Calculated properties

Q: What does r²SCAN give for Nb5W2 in R-3m?
A: The near-Fermi-level density of states (DOS, window half-width ≈ 0.2 eV) is 0.971 states/eV per atom.